- In-Ga-Zn oxide (amorphous, 3:1:2 metal atomic ratio), O atom (bonded to 2 In and 1 Ga; 2.56 Å from the defect) at an O vacancy (charge +2; the missing O was bonded to 4 In; nearest metals In at 2.3 Å, In at 2.4 Å, In at 2.5 Å, In at 2.6 Å and Ga at 3.5 Å): r²SCAN (remark: not checked against measurements; a learned potential made the glass; without the cell's charged background, about 0.2 eV higher per unit of positive charge; with the core hole its sign may differ) initial-state O 1s binding energy relative to the average for oxygen in the defect-free film 0.66 eV, O 1s binding energy shift in the initial-state approximation, relative to the same atom without the defect 0.61 eV
- reaction Ir(cod)Cp(g) + 2 chd(g) → Ir(s) + 3 C6H6(g) + 7/2 C2H2(g) + 4 H2(g), chd: 1,3-cyclohexadiene, cod: 1,5-cyclooctadiene: CCSD(T) with measured sublimation enthalpies ΔH_rxn(298 K) 6.76 eV
- MeOH adsorbed on diamond(111), with one H on each top C atom, adsorbed as the whole molecule, 1.14 per square nanometre: rev-vdW-DF2//r2SCAN+rVV10 (remark: not checked against measurements) adsorption energy, negative when adsorption is favourable -0.17 eV
- α-cristobalite SiO2(101) with a surface NH2 density of 4.9 nm⁻², etch step (*O)3SiF + HF(g) → (*O)2SiF2 + *OH (HF breaking the Si-O back bond, with a neighbouring group of the surface as the proton's relay), cell area 1.63 nm²: transition-state theory on r2SCAN+rVV10 (remark: this method missed its lab check on barriers; the surface is metastable, as it has a lower form) common logarithm of the rate in s⁻¹ per empty site for crossing the barrier from the gas at 1 Torr and 250 °C -1.9, common logarithm of the rate in s⁻¹ per empty site for crossing the barrier from the gas at 1 Torr and 600 °C -0.3, log10 of the rate constant in s⁻¹ for reaction from the adsorbed state at 25 °C -5.6, log10 of the rate constant in s⁻¹ for reaction from the adsorbed state at 250 °C 2.0, log10 of the rate constant in s⁻¹ for reaction from the adsorbed state at 600 °C 6.1
- Pca2₁ ZrO2 with 12.5% Ce on the cation sites, (001) film with εxx = εyy = 0% in the film plane, one Zr28Ce4O64 SQS supercell, homogeneous reversal, former spacer layers carrying the polarization afterwards and former polar layers acting as spacers: r2SCAN+rVV10 (remark: this method missed its lab check; real films switch at far lower fields) ideal coercive field from the steepest point of the switching energy profile, forward 6.8 MV/cm, theoretical intrinsic coercivity from the steepest slope of the polarization-reversal path, backward 6.0 MV/cm
- ZrN [Fm-3m], He migration by the interstitial mechanism: r2SCAN+rVV10 on rescaled r2SCAN geometries (remark: not checked against measurements) activation barrier for 3D migration neglecting zero-point vibrational energy 1.08 eV, energy barrier to diffusion in 3D with zero-point vibrational energy from r2SCAN 1.07 eV
- In-Ga-Zn oxide (amorphous, 2:1:3 metal atomic ratio), Ga atom (bonded to 5 O; 3.79 Å from the defect) at interstitial H (charge -1; as H on metal; nearest metals Zn at 1.7 Å, Ga at 1.8 Å, In at 2.6 Å, Ga at 3.0 Å and Zn at 3.0 Å): LAK on r2SCAN geometries (remark: such values missed their lab check; a learned potential made the glass; usually not the lowest form at this charge) ⁷¹Ga quadrupole coupling C_Q (eQV_zz/h) 11.4 MHz
- wurtzite ZnO [P63mc], vanadium (V, which isn't a vacancy) on Zn's site, charge +1, spin 1, about C3v symmetry, nucleus: Zn with 4 O at 1.95 to 2.02 Å, 3.27 Å from the atom with the most spin, mean of 6 alike: HSE (remark: the isotropic part lacks core polarization) isotropic part of the zinc-67 hyperfine coupling 2.68 MHz, axial component (A∥ − A_iso)/2 of the ⁶⁷Zn hyperfine tensor 0.20 MHz
- surface reaction CHOH* → CH* + OH* on η2 CuAl(001) (Al/Cu termination, b < c < a setting): RPBE//rev-vdW-DF2 (remark: not checked against measurements) energy of reaction with all species adsorbed separately -1.45 eV
- H-terminated Si0.5Ge0.5(100)-(2×1) (one H per dimer atom), adsorbed product of the step Si-H* + GaMe3 → Si-GaMe2* + CH4, at a coverage of 0.82/nm²: r2SCAN on r2SCAN+rVV10 geometries (remark: one random arrangement of the alloy; the product may have lower forms) adsorption-induced vacuum level shift ΔE_vac (relative to the surface without adsorbate) -0.23 eV
- amorphous indium gallium oxide with an atomic In:Ga ratio of 2:1, Ga atom (bonded to 5 O; 3.38 Å from the defect) at an O vacancy holding one H (charge +1; as H on metal; the missing O was bonded to 2 In and 2 Ga; nearest metals Ga at 1.8 Å, Ga at 2.6 Å, In at 2.7 Å, Ga at 3.5 Å and Ga at 3.5 Å): r²SCAN (remark: not checked against measurements; a learned potential made the glass; includes a lasting rearrangement of the glass; without the cell's charged background, about 0.2 eV higher per unit of positive charge; with the core hole its sign may differ) initial-state Ga 1s binding energy relative to the average for gallium in the defect-free film -0.12 eV, Ga 1s binding energy shift in the initial-state approximation, relative to the same atom without the defect -0.04 eV
- Al-terminated Ni2Al3(10-11): AlH2(N(CH3)3)* -> AlH(N(CH3)3)* + H*: r2SCAN+rVV10//rev-vdW-DF2 (remark: this method puts whole depositions too far uphill) energy of reaction with all species adsorbed separately -0.05 eV
- cobalt [P63/mmc], isotropic in-plane tensile strain, (10-10) orientation, out-of-plane lattice spacing optimized: GGA-PBEsol (remark: past the first instability in PBEsol) M per 2-atom cell at ε_biax = 8% 3.37 Bohr magnetons, M per 2-atom cell at ε_biax = 10% 3.45 Bohr magnetons, M per 2-atom cell at ε_biax = 11.4% 3.51 Bohr magnetons, M per 2-atom cell at ε_biax = 12% 3.54 Bohr magnetons, M per 2-atom cell at ε_biax = 13% 3.6 Bohr magnetons, M per 2-atom cell at ε_biax = 14% 3.62 Bohr magnetons
- the reaction MoOCl4(g) + 3 SiH3CH3(g) → MoSi2(s) + SiCl4(g) + CO(g) + 5 H2(g) + 2 CH4(g): optB88-vdW//rev-vdW-DF2 (remark: this method missed its lab check, putting depositions too far uphill) electronic energy change of the reaction, ΔE -1.57 eV, reaction free energy ΔG(T = 200 °C, pi = 1 bar for each gas) -4.37 eV, reaction free energy ΔG(T = 300 °C, pi = 1 bar for each gas) -4.88 eV, reaction free energy ΔG(T = 400 °C, pi = 1 bar for each gas) -5.40 eV
- rearranged amorphous Al2O3 with OH, then modified by replacing OH with Cl (5.4 per nm²), recoil ejection of AlCl2 from the surface, recoil group: whole AlCl2, direction: outward normal, Al-O bonds to surface: 2, depth of group's Al below highest atom: 1.77 Å, cell: 1.11 nm², temperature: 0 K: r²SCAN (remark: a learned potential made the glass) mean aluminum-oxygen bond length to the surface before the kick 1.80 Å, mean Al-Cl bond length within the group before the kick 2.12 Å, initial net Bader charge of the group 0.83 e, q(Al) of the kicked atom (Bader partitioning, before recoil) 2.43 e, mean Bader charge on the bonded O neighbors before the kick -1.66 e
- In-Ga-Zn oxide (amorphous, 2:3:1 metal atomic ratio), Ga atom (bonded to 4 O at 1.79 to 1.90 Å), quenched structure 8, no defects: r²SCAN (remark: such values missed their lab check; a learned potential made the glass) ⁷¹Ga quadrupole coupling C_Q (eQV_zz/h) -19.6 MHz, EFG tensor asymmetry 0.71
- InGaZnO4 quenched into the amorphous state at 3 K ps⁻¹, O atom (bonded to 1 In, 1 Ga and 1 Zn; 2.73 Å from the defect) at an O vacancy holding one H (charge -1; as H on metal; the missing O was bonded to 1 In, 1 Ga and 2 Zn; nearest metals Zn at 1.3 Å, Ga at 1.9 Å, Zn at 1.9 Å, In at 2.6 Å and Ga at 3.2 Å): HSE06 on r2SCAN geometries (remark: such values missed their lab check; a learned potential made the glass; it may ionize in a larger cell; metals trap two of the electrons, and in HSE06 such forms are almost never as stable as charge +1; the sign means little, as η is near 1) C_Q (e²qQ/h) of ¹⁷O 4.34 MHz
- copper [Fm-3m], platinum impurity atom on the (111) facet, surface: unreconstructed (557), step type: A, terrace width: 12.4 Å, step length per Pt: 7.6 Å, site: step-attached adatom: GGA-PBEsol height h above the ideal (unrelaxed) step edge -0.09 Å, Δx from the unrelaxed step edge (+x towards the lower terrace) 2.06 Å, d_min(Pt-Cu) 2.46 Å
- O adsorbed on clean GaAs(110), coverage 0.7 nm⁻², 1.35 nm² supercell: RPBE//r2SCAN+rVV10 (remark: a rebuilt layer, which a real surface needn't reach; r2SCAN+rVV10 missed its lab check on level shifts) vacuum level shift relative to the unmodified surface, referenced to the electrostatic potential deep in the slab -0.02 eV
- WS2 monolayer on a polar α-In2Se3 monolayer, √7×√7 on 2×2 cells, rotated by 19°, the polar layer strained to fit, the polar layer's dipole away from WS2, which lies on its sixfold side: r2SCAN+rVV10 (remark: not checked against measurements) WS2 VBM with respect to the vacuum level below the polar layer -4.855 eV, E_CBM(WS2) − E_CBM(polar layer) 1.619 eV, conduction band edge Ec of WS2 with respect to the vacuum level beneath the polar layer -2.890 eV
- bare Pnma-NiSi(010) (shortest cell edge along b), C atom (bonded to 3 H and N; one of 8 alike) of intact adsorbed Hf(NMe2)4, at a coverage of 0.44/nm²: PBEsol ΔSCF on r2SCAN+rVV10 geometries (remark: not checked against measurements; the thin slab distorts; the surface is metastable, as it has a lower form; partly dissociated, with a bond stretched by over 18%; a charge-transfer final state, so the main line may lie higher) core-level C 1s binding-energy shift (relative to C bonded to 3 H and N in gaseous Hf(NMe2)4, a mean over 8 such atoms, after adding the adsorbate-free surface's work function) -0.16 eV
- hydroxylated monoclinic HfO2(-111) slab carrying 2.3 terminal OH groups, 2.3 bridging OH groups and 2.3 H2O molecules per square nanometer of surface, surface Hf atom (bonded to 6 O, and to C of the adsorbate; 2.0 Å below the adsorbate-free surface's top heavy atom) beside intact adsorbed hexafluoroacetylacetone (enol), at a coverage of 0.76/nm²: r2SCAN on r2SCAN+rVV10 geometries (remark: at best metastable, as a reacted form is lower; a bond of the surface opens) Bader effective charge of hafnium in the ground state 2.62 e, final-state Bader charge of Hf, including the core-hole charge 2.72 e
- isolated Co adatom on NH-terminated TiN(111) (1 ML NH on the sites of the next N layer): rev-vdW-DF2 (remark: the same calculation in r2SCAN+rVV10 missed its lab check on metal adatoms; the adatom is metastable, as it's lower once it enters or rearranges the surface; it has partly or wholly broken a bond of the surface; an idealized termination) atomic adsorption energy with respect to the isolated atom (negative means binding) -3.248 eV
- aqueous Si-O bond rupture in the Si(NH2)2(OH)-OSiH3 cluster model of Si oxynitride with H3PO4 and H3O⁺ as co-reactants, microsolvated by 3 additional H2O, c(preassociated etchant) = 1 mol/L, associative path: r2SCAN-D4/SMD//B3LYP-D4 (remark: this method missed its lab check) Gibbs energy of the eighth transition state relative to the separated reactants (Si-O breaks, 25 °C) -37.5 kJ/mol, ΔG(separated reactants → product complex) at 25 °C -79.0 kJ mol⁻¹